First-principles data

formula  space group  case  method  remark  result  experiment
monoclinic HfO<sub>2</sub>  -  pair made of a Ca-for-Hf substitution and an Al-for-Hf substitution (Ca<sub>Hf</sub>–Al<sub>Hf</sub>)  HSE06  the host may rearrange around Al_Hf–Ca_Hf(0); the host may rearrange around Al_Hf–Ca_Hf(-1)  transition level above valence band (0/-1) 0.68 eV; transition level below conduction band (0/-1) 5.01 eV  -
cinnabar-type HgSe  -  F-for-Se substitution (F<sub>Se</sub>)  DD-RSH-CAM  -  transition level above valence band (+1/-1) 1.25 eV; transition level below conduction band (+1/-1) 0.24 eV  -
K<sub>2</sub>AgSb<sub>3</sub>O<sub>9</sub>  Pn-3  Ba-for-K substitution (Ba<sub>K</sub>)  r2SCAN with HSE06 band edges  -  transition level above valence band (+1/0) 2.86 eV; transition level below conduction band (+1/0) 0.05 eV  -
half-Heusler YPdSb  -  Y vacancy (V<sub>Y</sub>)  HSE06  -  transition level above valence band (0/-1) 0.01 eV; transition level below conduction band (0/-1) 0.42 eV; transition level above valence band (-1/-2) 0.06 eV; transition level below conduction band (-1/-2) 0.38 eV; transition level above valence band (-2/-3) 0.13 eV; transition level below conduction band (-2/-3) 0.30 eV  -
SiC  P3m1  P-for-C substitution (P<sub>C</sub>), site at 0 0 0.55, multiplicity 1, Wyckoff letter a  DD-RSH-CAM  -  transition level above valence band (+1/0) 2.81 eV; transition level below conduction band (+1/0) 0.05 eV  SiC (4H, P63mc): defect level below the conduction band = 93 meV, or 0.093 eV (for P, 300 K, donor, cubic site); SiC (6H, P63mc): defect level below the conduction band = 81.8 meV (for P, donor, one of three levels)
orthorhombic SiAs2  Pbam  C on As's site, site 4h at 0.05 0.89 0.5  HSE06  -  transition level above valence band (0/-1) 0.34 eV; transition level below conduction band (0/-1) 1.16 eV  -
MgCdSe<sub>2</sub>  R3m  Se self-interstitial (Se<sub>i</sub>)  r2SCAN+rVV10 with HSE06 band edges  -  transition level above valence band (+2/+1) 0.10 eV; transition level below conduction band (+2/+1) 2.21 eV; transition level above valence band (+1/0) 0.19 eV; transition level below conduction band (+1/0) 2.12 eV  -
Si2SeS3  Cm  S vacancy, site 2a at 0.89 0 0.1  HSE06  -  transition level above valence band (0/-1) 3.33 eV; transition level below conduction band (0/-1) 0.16 eV  -
Li<sub>6</sub>Ho(BO<sub>3</sub>)<sub>3</sub>  P2<sub>1</sub>/c  F-for-O substitution (F<sub>O</sub>), at (0.41, 0.55, 0.32) on a 4e lattice site  r2SCAN with HSE06 band edges  4f levels left out  transition level above valence band (+1/-1) 4.90 eV; transition level below conduction band (+1/-1) 1.69 eV  -
Cu<sub>2</sub>MgSiS<sub>4</sub>  I-42m  S vacancy (V<sub>S</sub>)  DD-RSH-CAM  -  transition level above valence band (+2/0) 0.96 eV; transition level below conduction band (+2/0) 2.78 eV; transition level above valence band (0/-1) 2.94 eV; transition level below conduction band (0/-1) 0.80 eV; transition level above valence band (-1/-2) 3.28 eV; transition level below conduction band (-1/-2) 0.47 eV  -
Cu<sub>2</sub>CdGeTeSe<sub>3</sub>  Cm  Mg-for-Cu substitution (Mg<sub>Cu</sub>)  r2SCAN+rVV10 with HSE06 band edges  further charges may be stable  transition level above valence band (+1/0) 0.79 eV; transition level below conduction band (+1/0) 0.01 eV  -
Na<sub>2</sub>PtH<sub>6</sub>  Fm-3m  interstitial Li atom (Li<sub>i</sub>)  r2SCAN with HSE06 band edges  -  transition level above valence band (+1/0) 4.39 eV; transition level below conduction band (+1/0) 0.22 eV  -
Ir<sub>2</sub>S<sub>3</sub>  Pbcn  P-for-S substitution (P<sub>S</sub>), Wyckoff position 4c at (0, 0.55, 0.25)  r2SCAN with HSE06 band edges  -  transition level above valence band (0/-1) 0.04 eV; transition level below conduction band (0/-1) 1.74 eV  -
delafossite CuInO2  R-3m  In on Cu's site  HSE06  further charges may be stable  transition level above valence band (+2/+1) 0.23 eV; transition level below conduction band (+2/+1) 1.46 eV; transition level above valence band (+1/0) 1.11 eV; transition level below conduction band (+1/0) 0.58 eV  -
cubic In<sub>2</sub>O<sub>3</sub>  -  pair made of an interstitial F atom and a Ga-for-In substitution (F<sub>i</sub>–Ga<sub>In</sub>)  HSE06  Ga_In–F_i(+1) can rearrange into a lower defect; Ga_In–F_i(+1) is lower with its parts further apart; Ga_In–F_i can rearrange into a lower defect  transition level above valence band (+1/0) 0.27 eV; transition level below conduction band (+1/0) 2.33 eV  -
HgZn<sub>2</sub>S<sub>3</sub>  Fdd2  S-on-Hg antisite defect (S<sub>Hg</sub>)  DD-RSH-CAM  -  transition level above valence band (+2/+1) 0.27 eV; transition level below conduction band (+2/+1) 2.34 eV; transition level above valence band (+1/0) 0.92 eV; transition level below conduction band (+1/0) 1.68 eV; transition level above valence band (0/-2) 2.10 eV; transition level below conduction band (0/-2) 0.51 eV  -
AgCuZnSnTe<sub>4</sub>  I-4  Li-for-Zn substitution (Li<sub>Zn</sub>)  HSE06  -  transition level above valence band (0/-1) 0.06 eV; transition level below conduction band (0/-1) 0.38 eV  -
BaThBr<sub>6</sub>  Pmma  La-for-Ba substitution (La<sub>Ba</sub>)  r2SCAN+rVV10 with HSE06 band edges  further charges may be stable; Its formation energy is below zero at every Fermi level, so either the crystal takes up this defect in bulk, or a competing phase that would limit it isn't listed  transition level above valence band (+1/0) 3.22 eV; transition level below conduction band (+1/0) 0.78 eV  -
Ag2GaAlTe4  I-4  N on Te's site  HSE06  -  transition level above valence band (0/-1) 0.05 eV; transition level below conduction band (0/-1) 1.59 eV  -
Mg<sub>3</sub>ZnSe<sub>4</sub>  P-43m  Zn-on-Se antisite defect (Zn<sub>Se</sub>)  DD-RSH-CAM  further charges may be stable  transition level above valence band (+4/+2) 0.98 eV; transition level below conduction band (+4/+2) 3.14 eV; transition level above valence band (+2/+1) 2.63 eV; transition level below conduction band (+2/+1) 1.49 eV; transition level above valence band (+1/0) 2.86 eV; transition level below conduction band (+1/0) 1.26 eV  -
AgCd2InSe4  I-42m  In on Cd's site  HSE06  -  transition level above valence band (+1/0) 1.18 eV; transition level below conduction band (+1/0) 0.01 eV  -
Mg<sub>2</sub>Al<sub>2</sub>Se<sub>5</sub>  P-3m1  Al self-interstitial (Al<sub>i</sub>)  HSE06  -  transition level above valence band (+3/+1) 1.07 eV; transition level below conduction band (+3/+1) 1.06 eV  -
delafossite AgAlO<sub>2</sub>  R-3m  O self-interstitial (O<sub>i</sub>)  HSE06  further charges may be stable  transition level above valence band (0/-2) 2.42 eV; transition level below conduction band (0/-2) 0.38 eV  -
Os2Si3  Pbcn  In on Si's site, site 8d at 0.13 0.4 0.4  DD-RSH-CAM  -  transition level above valence band (0/-1) 0.00 eV; transition level below conduction band (0/-1) 1.17 eV  -
Mg<sub>3</sub>HgS<sub>4</sub>  Pmn2<sub>1</sub>  Mg vacancy (V<sub>Mg</sub>), site 4b, x/a = 0.25, y/b = 0.67, z/c = 0.0  HSE06  -  transition level above valence band (0/-2) 1.57 eV; transition level below conduction band (0/-2) 1.66 eV  -
BaB<sub>2</sub>Se<sub>4</sub>  Cccm  Se vacancy (V<sub>Se</sub>), Wyckoff position 8k (0.25, 0.25, 0.14)  r2SCAN+rVV10 with HSE06 band edges  further charges may be stable  transition level above valence band (+2/0) 1.00 eV; transition level below conduction band (+2/0) 1.54 eV  -
enargite-type Cu<sub>3</sub>PS<sub>4</sub>  -  S self-interstitial (S<sub>i</sub>)  r2SCAN with HSE06 band edges  further charges may be stable  transition level above valence band (0/-1) 1.44 eV; transition level below conduction band (0/-1) 0.81 eV  -
tetradymite Bi<sub>2</sub>Te<sub>2</sub>S  -  Pb-for-Bi substitution (Pb<sub>Bi</sub>)  HSE06  -  transition level above valence band (0/-1) 0.00 eV; transition level below conduction band (0/-1) 0.78 eV  -
Zn<sub>3</sub>BeSe<sub>4</sub>  P-43m  Se vacancy (V<sub>Se</sub>)  HSE06  -  transition level above valence band (+2/0) 1.34 eV; transition level below conduction band (+2/0) 1.64 eV; transition level above valence band (0/-2) 2.67 eV; transition level below conduction band (0/-2) 0.32 eV  -
Zr3GeO8  I-42m  Zr vacancy, site 4d at 0 0.5 0.25  r2SCAN with HSE06 band edges  -  transition level above valence band (0/-1) 1.68 eV; transition level below conduction band (0/-1) 4.04 eV  -
SrZn<sub>2</sub>(AsO<sub>4</sub>)<sub>2</sub>  P2<sub>1</sub>/c  As vacancy (V<sub>As</sub>), at (0.45, 0.7, 0.06) on a 4e lattice site  r2SCAN with HSE06 band edges  -  transition level above valence band (-3/-5) 4.82 eV; transition level below conduction band (-3/-5) 0.25 eV  -
Ba<sub>2</sub>In<sub>5</sub>P<sub>5</sub>  Pnma  Se-for-P substitution (Se<sub>P</sub>), Wyckoff position 4c at (0.38, 0.25, 0.51)  r2SCAN+rVV10 with HSE06 band edges  -  transition level above valence band (+1/0) 0.84 eV; transition level below conduction band (+1/0) 0.02 eV  -